Relaxed structures from a DFT study of interstitial O at the threading mixed (a+c) dislocation in AlN (P63mc)

They can include metastable forms and reference structures, such as a clean host or a free molecule. Learned potentials proposed many of the starting structures, and made any amorphous part.

The defect in the dipole's cell (Al336N336O, charge -1, net moment 1 μB), relaxed in r2SCAN:
673
Lattice="18.421 -18.8895 1.8583 18.7425 18.8895 -2.6399 0 0 9.9566" pbc="T T T"
N 22.906 11.649 -1.529
Al 27.5 7.206 -1.392
N 19.846 11.699 -1.406
N 16.715 11.761 -1.447
Al 25.945 9.838 -1.256
N 21.596 14.374 -1.254
N 15.37 14.549 -1.273
Al 13.488 9.966 -1.184
N 18.535 14.425 -1.204
Al 24.444 7.193 -1.072
Al 26.086 4.555 -1.04
Al 15.104 7.222 -1.015
Al 22.884 9.863 -0.988
Al 24.474 12.512 -1.003
Al 18.257 7.222 -0.889
Al 21.371 7.198 -0.909
Al 16.653 9.935 -0.941
Al 19.793 9.895 -0.882
Al 15.157 12.7 -0.904
N 20.423 17.109 -0.938
N 17.349 17.198 -0.888
Al 27.882 1.986 -0.781
Al 16.826 4.528 -0.808
Al 19.953 4.523 -0.777
Al 23.039 4.513 -0.847
Al 18.322 12.609 -0.761
Al 21.424 12.567 -0.8
Al 31.342 1.283 -0.697
Al 24.829 1.841 -0.692
Al 34.477 1.01 -0.608
Al 18.665 1.828 -0.59
Al 21.75 1.821 -0.617
Al 29.573 -0.552 -0.546
Al 20.126 15.294 -0.536
Al 17.071 15.368 -0.521
Al 26.611 -0.812 -0.443
N 31.849 4.668 -0.282
Al 18.943 18.031 -0.221
Al 9.442 0.458 -0.07
Al 33.389 3.708 -0.073
Al 28.378 -3.477 -0.033
N 7.091 4.409 -0.02
Al 6.559 0.781 0.064
Al 3.502 0.871 0.083
Al 13.17 -3.681 0.239
N 8.821 7.084 0.275
Al 30.264 -6.248 0.42
Al 5.427 3.536 0.392
N 29.049 4.552 0.382
N 10.373 9.884 0.394
N 10.372 4.272 0.466
N 27.455 7.214 0.484
N 8.725 -4.678 0.647
Al 8.619 3.435 0.596
N 11.96 7.124 0.625
N 25.908 9.863 0.628
Al 11.763 -6.383 0.719
Al 7.182 6.2 0.686
N 13.513 9.981 0.734
N 7.179 -7.29 0.807
N 26.076 4.528 0.842
N 24.426 7.193 0.815
Al 30.621 3.676 0.865
N 13.671 4.423 0.95
Al 29.037 6.33 0.904
N 15.119 7.212 0.899
N 22.862 9.877 0.904
N 24.428 12.551 0.884
Al 10.256 -9.037 0.993
Al 10.277 -3.887 1.013
N 32.771 -1.514 1.025
N 23.047 4.5 1.046
Al 10.358 6.129 1.019
N 18.268 7.214 1.015
N 21.37 7.195 0.987
N 16.668 9.933 0.965
N 19.79 9.899 1.017
N 15.191 12.725 1.01
N 31.227 1.818 1.075
N 27.936 1.887 1.11
N 16.845 4.507 1.1
N 19.969 4.509 1.124
Al 27.481 8.973 1.053
N 18.32 12.62 1.143
N 21.397 12.591 1.097
Al 8.748 -6.428 1.217
N 5.843 -4.585 1.185
N 24.848 1.813 1.207
Al 11.928 8.989 1.152
N 29.558 -0.616 1.334
N 34.466 1.116 1.291
N 12.495 1.621 1.322
N 15.594 1.773 1.305
N 18.684 1.809 1.312
N 21.769 1.803 1.283
Al 26 6.316 1.318
Al 13.507 11.85 1.313
Al 27.661 3.691 1.396
Al 13.55 6.273 1.399
Al 15.066 9.048 1.445
Al 24.42 8.966 1.382
N 20.116 15.329 1.36
N 17.128 15.379 1.374
N 7.807 -1.974 1.508
N 20.487 -0.901 1.512
N 23.554 -0.9 1.484
N 26.599 -0.848 1.452
Al 12.154 3.45 1.528
Al 22.935 6.296 1.546
Al 32.654 -3.283 1.628
O 30.897 -3.186 1.625
N 4.75 -1.837 1.625
N 11.316 -1.327 1.633
N 14.338 -0.987 1.631
N 17.415 -0.909 1.558
Al 24.624 3.621 1.634
Al 16.707 6.329 1.588
Al 19.838 6.314 1.632
Al 18.223 9.017 1.585
Al 21.341 8.981 1.563
Al 22.929 11.639 1.559
Al 16.708 11.731 1.611
N 22.32 -14.393 1.715
N 19.206 -14.337 1.741
Al 7.401 -3.755 1.744
N 19.203 -3.608 1.738
N 22.27 -3.616 1.699
N 25.336 -3.602 1.728
Al 34.308 -0.701 1.697
Al 15.313 3.595 1.707
Al 21.546 3.612 1.744
Al 19.852 11.676 1.674
N 18.931 18.072 1.674
N 28.353 -3.508 1.846
N 9.414 0.489 1.792
Al 18.442 3.623 1.766
N 33.372 3.825 1.811
Al 21.607 14.349 1.833
N 16.145 -14.27 1.904
N 20.921 -11.692 1.87
N 24.064 -11.749 1.915
N 22.523 -9.031 1.913
N 20.904 -6.319 1.855
N 24.012 -6.334 1.872
N 16.152 -3.628 1.859
Al 31.117 -1.33 1.93
Al 23.351 0.917 1.917
Al 26.451 0.98 1.853
Al 29.595 1.216 1.866
Al 18.58 14.389 1.886
Al 15.546 14.483 1.907
Al 18.842 -17.968 1.981
N 17.825 -11.646 1.98
N 25.661 -9.055 2.013
N 19.412 -8.994 1.953
N 17.821 -6.305 1.955
N 27.14 -6.298 2.008
Al 4.425 -3.647 2.004
N 6.567 0.819 1.953
Al 14.118 0.843 2.004
N 3.52 0.901 1.98
Al 17.182 0.907 1.981
Al 20.262 0.912 1.96
Al 32.932 2.047 2.025
N 16.331 -8.978 2.136
N 13.144 -3.755 2.104
Al 25.129 -1.773 2.148
Al 28.178 -1.665 2.13
Al 20.42 17.08 2.141
Al 20.727 -15.296 2.228
N 14.765 -6.34 2.188
Al 18.988 -1.797 2.194
Al 22.057 -1.799 2.156
Al 11.172 0.528 2.176
Al 17.365 17.15 2.173
Al 17.655 -15.251 2.315
N 14.761 -11.608 2.267
N 30.313 -6.184 2.301
Al 15.929 -1.818 2.277
Al 9.491 -1.484 2.338
Al 6.361 -1.017 2.292
N 5.452 3.571 2.298
Al 22.46 -12.624 2.421
Al 17.712 -4.504 2.445
Al 20.762 -4.51 2.356
Al 23.836 -4.512 2.357
Al 12.891 -1.966 2.397
Al 3.27 -0.92 2.362
Al 19.361 -12.582 2.458
Al 20.961 -9.91 2.503
Al 24.077 -9.946 2.531
N 13.257 -8.977 2.461
Al 19.378 -7.204 2.514
Al 22.465 -7.225 2.467
Al 25.589 -7.227 2.544
Al 26.912 -4.458 2.466
N 8.638 3.442 2.489
Al 17.884 -9.883 2.622
N 11.711 -6.346 2.597
N 7.21 6.218 2.594
Al 16.305 -12.54 2.659
N 11.719 -11.61 2.691
Al 27.219 -9.965 2.709
Al 16.329 -7.204 2.694
Al 14.705 -4.552 2.654
Al 29.999 -4.317 2.68
Al 8.196 1.599 2.652
Al 5.116 1.743 2.667
Al 2.031 1.808 2.682
N 30.427 3.825 2.656
Al 28.736 -7.156 2.773
N 10.151 -3.661 2.781
N 28.937 6.385 2.784
Al 14.829 -9.86 2.892
N 10.203 -9.007 2.872
Al 31.964 4.683 2.87
N 10.412 6.127 2.941
N 27.418 8.978 2.938
Al 13.288 -7.217 3.02
Al 7.093 4.373 3.043
Al 13.283 -12.514 3.057
N 8.694 -6.369 3.095
Al 11.705 -4.56 3.112
N 11.965 8.966 3.068
N 25.929 6.297 3.207
N 13.539 11.827 3.227
Al 11.783 -9.874 3.285
N 27.524 3.65 3.262
N 13.58 6.254 3.309
Al 8.792 7.079 3.337
N 24.375 8.956 3.272
N 32.738 -3.186 3.448
N 12.136 3.458 3.421
N 22.888 6.275 3.441
N 15.088 9.039 3.356
N 22.908 11.648 3.449
Al 10.264 -7.263 3.464
N 24.547 3.582 3.527
Al 10.409 4.3 3.548
Al 29.061 4.651 3.479
N 16.704 6.313 3.494
N 19.813 6.297 3.533
N 18.224 9.014 3.489
N 21.319 8.978 3.459
Al 10.35 9.892 3.459
N 16.729 11.739 3.522
N 7.305 -3.667 3.608
N 34.367 -0.649 3.581
N 15.292 3.572 3.613
N 21.495 3.581 3.643
Al 27.48 7.234 3.588
N 19.851 11.692 3.573
N 31.312 -0.622 3.653
N 18.408 3.597 3.67
Al 11.94 7.137 3.684
Al 25.939 9.847 3.723
N 21.607 14.37 3.728
Al 8.851 -4.635 3.764
N 23.306 0.878 3.818
N 26.41 0.933 3.754
N 29.524 1.229 3.764
Al 13.481 9.977 3.783
N 18.566 14.414 3.791
N 15.52 14.464 3.796
N 18.853 -17.928 3.883
Al 7.232 -7.278 3.903
N 4.373 -3.6 3.893
N 14.093 0.807 3.899
N 17.148 0.873 3.88
N 20.221 0.879 3.86
N 32.999 2.041 3.921
Al 26.072 4.558 3.939
Al 24.438 7.195 3.906
N 28.211 -1.718 4.028
N 11.155 0.558 4.05
Al 13.647 4.466 4.011
Al 15.102 7.223 3.962
Al 16.658 9.923 4.037
Al 22.882 9.864 3.991
Al 24.472 12.515 3.977
N 20.436 17.101 4.044
N 20.746 -15.266 4.129
N 18.95 -1.83 4.092
N 22.026 -1.832 4.057
N 25.117 -1.807 4.051
Al 32.814 -1.515 4.129
Al 23.036 4.512 4.132
Al 18.258 7.219 4.09
Al 21.37 7.197 4.07
Al 19.794 9.892 4.098
Al 15.167 12.645 4.091
N 17.369 17.164 4.086
N 17.666 -15.202 4.207
N 15.889 -1.857 4.172
N 9.434 -1.374 4.238
N 6.311 -0.961 4.194
Al 27.904 1.996 4.171
Al 16.826 4.528 4.17
Al 19.953 4.521 4.202
Al 18.324 12.6 4.216
Al 21.425 12.566 4.179
N 22.473 -12.6 4.322
Al 5.867 -4.609 4.283
N 17.671 -4.531 4.337
N 20.736 -4.532 4.254
N 23.836 -4.533 4.262
N 12.874 -2.021 4.275
N 3.232 -0.873 4.26
Al 31.382 1.193 4.299
Al 24.838 1.839 4.286
N 19.365 -12.557 4.353
N 20.956 -9.9 4.401
N 24.086 -9.939 4.437
N 19.353 -7.211 4.409
N 22.456 -7.231 4.37
N 26.963 -4.479 4.378
Al 34.52 1.05 4.367
Al 12.498 1.688 4.393
Al 15.58 1.804 4.38
Al 18.667 1.828 4.388
Al 21.754 1.82 4.361
Al 20.135 15.288 4.448
N 16.298 -12.499 4.544
N 17.866 -9.869 4.513
N 25.598 -7.236 4.455
N 14.643 -4.585 4.537
Al 26.627 -0.82 4.545
Al 29.576 -0.574 4.452
N 8.149 1.666 4.543
Al 17.09 15.345 4.485
Al 17.356 -17.004 4.601
N 27.244 -9.977 4.624
N 16.288 -7.21 4.581
N 30.086 -4.401 4.557
Al 7.757 -2.048 4.608
Al 17.403 -0.885 4.636
Al 20.476 -0.883 4.591
Al 23.553 -0.879 4.565
N 5.084 1.791 4.566
N 2.006 1.851 4.58
N 28.764 -7.189 4.682
Al 4.729 -1.869 4.703
Al 11.288 -1.208 4.729
Al 14.327 -0.945 4.708
N 31.923 4.727 4.734
Al 19.241 -14.365 4.823
Al 22.34 -14.419 4.79
N 14.798 -9.843 4.775
Al 19.198 -3.59 4.819
Al 22.269 -3.599 4.778
Al 25.363 -3.573 4.816
Al 18.951 18.022 4.751
N 13.255 -12.45 4.936
Al 20.936 -11.702 4.949
N 13.231 -7.235 4.902
Al 20.902 -6.306 4.933
Al 24.005 -6.317 4.944
Al 16.155 -3.602 4.945
Al 28.528 -3.502 4.941
Al 9.444 0.458 4.907
Al 33.415 3.71 4.907
Al 16.201 -14.298 4.997
Al 24.06 -11.757 4.986
Al 19.425 -8.99 5.035
Al 22.521 -9.025 4.989
Al 17.831 -6.291 5.039
N 11.617 -4.636 4.979
Al 6.564 0.781 5.042
N 7.094 4.411 4.958
Al 17.864 -11.656 5.068
Al 25.646 -9.044 5.083
Al 27.134 -6.27 5.075
Al 3.511 0.872 5.06
N 11.734 -9.871 5.165
Al 16.363 -8.97 5.225
Al 13.171 -3.679 5.217
N 10.203 -7.283 5.343
Al 14.788 -6.319 5.282
Al 30.282 -6.107 5.339
N 28.968 4.655 5.334
N 8.823 7.087 5.253
Al 14.825 -11.608 5.354
Al 5.431 3.537 5.37
N 10.372 4.272 5.444
N 10.382 9.89 5.371
N 27.437 7.246 5.47
Al 13.304 -8.985 5.555
N 8.727 -4.674 5.625
Al 8.621 3.435 5.575
N 11.958 7.12 5.603
N 25.898 9.876 5.608
Al 11.763 -6.377 5.697
Al 30.562 3.907 5.688
Al 7.185 6.202 5.664
N 13.508 9.959 5.705
Al 11.775 -11.623 5.784
N 7.177 -7.284 5.784
N 26.058 4.542 5.821
N 24.417 7.201 5.793
N 13.671 4.421 5.928
Al 29.018 6.398 5.901
N 15.12 7.208 5.876
N 16.666 9.932 5.946
N 22.856 9.883 5.883
N 24.42 12.557 5.864
Al 10.25 -9.027 5.968
Al 10.278 -3.881 5.993
N 32.754 -1.493 6.011
N 23.043 4.502 6.025
Al 10.357 6.128 5.997
N 18.267 7.214 5.994
N 21.366 7.198 5.966
Al 27.472 8.998 6.038
N 19.784 9.905 5.997
N 15.156 12.664 5.996
Al 32.549 -3.307 6.147
N 27.934 1.932 6.06
N 16.846 4.506 6.078
N 19.968 4.509 6.102
Al 11.926 8.981 6.129
N 18.295 12.625 6.119
N 21.385 12.596 6.076
Al 8.747 -6.423 6.196
N 5.846 -4.584 6.164
N 31.427 1.33 6.208
N 24.857 1.813 6.185
N 29.576 -0.605 6.318
N 34.533 1.072 6.273
N 12.496 1.62 6.301
N 15.595 1.773 6.283
N 18.686 1.809 6.29
N 21.773 1.803 6.261
Al 25.987 6.329 6.297
Al 13.494 11.804 6.282
N 20.051 15.326 6.344
N 26.644 -0.854 6.441
Al 27.642 3.727 6.377
Al 13.55 6.271 6.377
Al 15.066 9.042 6.421
Al 24.413 8.973 6.362
N 16.942 15.372 6.373
N 17.361 -16.956 6.499
N 7.809 -1.973 6.487
N 17.418 -0.909 6.536
N 20.495 -0.901 6.491
N 23.571 -0.901 6.463
Al 12.154 3.45 6.507
Al 22.931 6.299 6.526
Al 21.336 8.986 6.542
Al 22.92 11.645 6.538
N 4.755 -1.838 6.604
N 11.317 -1.328 6.612
N 14.34 -0.987 6.61
Al 24.619 3.623 6.613
Al 16.707 6.327 6.567
Al 19.837 6.314 6.611
Al 18.221 9.019 6.565
Al 16.694 11.733 6.6
N 18.888 18.061 6.648
N 22.326 -14.39 6.693
N 19.217 -14.33 6.718
Al 7.401 -3.753 6.723
N 19.211 -3.607 6.716
N 22.293 -3.615 6.678
N 25.403 -3.595 6.716
Al 34.349 -0.743 6.675
Al 15.313 3.594 6.685
Al 18.442 3.622 6.745
Al 21.545 3.612 6.722
Al 19.837 11.687 6.652
Al 15.253 14.472 6.742
N 20.925 -11.688 6.848
N 20.91 -6.317 6.833
N 24.025 -6.329 6.849
N 16.155 -3.627 6.837
Al 31.337 -0.533 6.79
N 9.415 0.49 6.769
Al 26.468 0.984 6.824
Al 29.562 1.327 6.849
N 33.398 3.773 6.776
Al 21.569 14.355 6.811
N 16.159 -14.264 6.883
N 24.067 -11.746 6.894
N 19.416 -8.991 6.931
N 22.528 -9.026 6.892
N 17.825 -6.302 6.933
N 28.599 -3.513 6.857
N 6.571 0.819 6.932
Al 20.266 0.912 6.937
Al 23.358 0.917 6.894
Al 18.476 14.398 6.857
Al 18.857 -17.96 6.955
N 17.832 -11.642 6.96
N 25.667 -9.046 6.993
N 27.167 -6.289 6.985
Al 4.428 -3.646 6.985
Al 14.119 0.843 6.982
N 3.528 0.899 6.959
Al 17.183 0.907 6.959
Al 33.032 1.997 7.021
N 16.338 -8.97 7.114
N 13.144 -3.754 7.082
Al 22.069 -1.798 7.134
Al 25.159 -1.767 7.126
Al 28.268 -1.666 7.111
Al 20.39 17.081 7.118
Al 20.734 -15.293 7.206
N 14.776 -11.587 7.24
N 14.768 -6.337 7.166
Al 18.993 -1.796 7.172
Al 11.174 0.528 7.154
Al 17.314 17.144 7.168
Al 17.672 -15.238 7.296
N 30.36 -6.165 7.278
Al 20.775 -4.507 7.332
Al 23.873 -4.506 7.33
Al 15.931 -1.818 7.255
Al 9.49 -1.481 7.317
Al 6.362 -1.016 7.271
Al 3.274 -0.921 7.341
N 5.454 3.571 7.277
Al 19.367 -12.578 7.437
Al 22.463 -12.621 7.399
N 13.262 -8.97 7.439
Al 22.474 -7.219 7.445
Al 17.717 -4.502 7.423
Al 27.026 -4.442 7.417
Al 12.892 -1.966 7.376
Al 20.965 -9.906 7.481
Al 24.082 -9.94 7.509
Al 19.382 -7.201 7.492
Al 25.605 -7.213 7.522
N 8.64 3.442 7.468
N 30.434 3.674 7.459
Al 16.311 -12.533 7.635
Al 17.888 -9.879 7.6
N 11.711 -6.343 7.575
Al 14.707 -4.55 7.632
Al 8.198 1.599 7.631
Al 5.119 1.743 7.646
N 7.209 6.216 7.572
N 11.723 -11.596 7.667
Al 27.224 -9.959 7.684
Al 16.333 -7.199 7.672
Al 28.761 -7.138 7.726
Al 2.04 1.805 7.66
N 10.201 -8.999 7.85
Al 30.292 -4.312 7.775
N 10.149 -3.659 7.762
Al 31.959 4.593 7.813
N 28.968 6.326 7.781
Al 14.837 -9.847 7.871
N 10.412 6.126 7.92
N 27.428 8.961 7.92
Al 13.29 -7.211 7.998
N 32.116 -3.49 7.966
Al 7.094 4.372 8.021
N 11.964 8.964 8.049
Al 13.307 -12.456 8.051
N 8.69 -6.365 8.074
Al 11.704 -4.558 8.091
N 27.543 3.647 8.244
N 25.934 6.294 8.183
N 13.529 11.811 8.206
Al 11.784 -9.859 8.26
N 13.58 6.253 8.288
Al 8.79 7.074 8.315
N 15.089 9.038 8.334
N 24.376 8.955 8.251
Al 10.262 -7.256 8.442
N 12.137 3.457 8.399
N 22.89 6.276 8.42
N 21.318 8.98 8.437
Al 10.34 9.873 8.437
N 24.553 3.584 8.506
Al 10.409 4.299 8.527
Al 29.14 4.561 8.475
N 16.704 6.313 8.473
N 19.813 6.299 8.511
N 18.22 9.021 8.468
N 7.295 -3.665 8.589
N 34.262 -0.748 8.554
N 15.292 3.572 8.592
N 18.408 3.597 8.649
N 21.496 3.583 8.621
Al 8.844 -4.631 8.744
N 31.311 -0.553 8.663
N 26.395 0.936 8.727
N 29.472 1.226 8.713
Al 11.941 7.134 8.664
N 20.218 0.879 8.838
N 23.299 0.879 8.795
N 18.874 -17.937 8.858
Al 7.225 -7.268 8.884
N 4.348 -3.598 8.875
N 14.092 0.807 8.877
N 17.147 0.873 8.858
N 33.016 2.038 8.89
N 22.021 -1.832 9.034
N 25.106 -1.807 9.026
N 28.202 -1.721 9.015
N 11.154 0.557 9.028
Al 13.647 4.465 8.989
N 20.751 -15.268 9.108
N 18.947 -1.831 9.07
Al 32.667 -1.62 9.11
N 17.678 -15.212 9.19
N 20.73 -4.534 9.23
N 23.818 -4.538 9.231
N 15.887 -1.858 9.151
N 9.43 -1.373 9.216
N 6.301 -0.96 9.173
N 3.212 -0.875 9.239
N 19.364 -12.559 9.332
N 22.473 -12.601 9.301
N 22.452 -7.233 9.347
Al 5.851 -4.603 9.263
N 17.667 -4.534 9.315
N 26.917 -4.492 9.316
N 12.872 -2.022 9.254
N 20.954 -9.902 9.38
N 24.084 -9.941 9.415
N 19.35 -7.213 9.387
N 25.592 -7.239 9.432
Al 12.497 1.687 9.371
Al 15.579 1.804 9.358
N 16.294 -12.512 9.521
N 17.863 -9.874 9.492
N 14.641 -4.588 9.516
Al 23.545 -0.878 9.542
N 8.146 1.665 9.521
N 5.077 1.79 9.544
Al 17.386 -17.017 9.585
N 27.239 -9.983 9.599
N 16.284 -7.217 9.56
N 28.748 -7.21 9.646
N 29.841 -4.583 9.554
Al 7.751 -2.045 9.587
Al 17.401 -0.886 9.614
Al 20.473 -0.883 9.569
N 1.994 1.846 9.56
Al 4.715 -1.867 9.682
Al 11.286 -1.209 9.708
Al 14.326 -0.946 9.686
Al 19.246 -14.368 9.803
Al 22.342 -14.42 9.768
N 14.793 -9.863 9.757
Al 19.194 -3.592 9.796
Al 22.259 -3.6 9.754
Al 25.331 -3.577 9.78
N 13.251 -12.502 9.922
Al 20.935 -11.703 9.928
N 13.231 -7.242 9.881
Al 20.899 -6.308 9.911
Al 23.998 -6.318 9.922
Al 16.152 -3.604 9.923
Al 16.206 -14.312 9.976
Al 24.059 -11.758 9.963
Al 17.859 -11.661 10.046
Al 19.422 -8.993 10.013
Al 22.518 -9.026 9.966
Al 17.827 -6.295 10.017
N 11.618 -4.641 9.958
N 11.736 -9.89 10.142
Al 25.642 -9.047 10.059
Al 27.121 -6.274 10.051
Al 16.358 -8.979 10.205
Al 14.818 -11.634 10.343
N 10.204 -7.291 10.321
Al 14.787 -6.323 10.261
Al 13.302 -8.995 10.535
Al 11.788 -11.643 10.774
N 17.337 -16.987 11.48
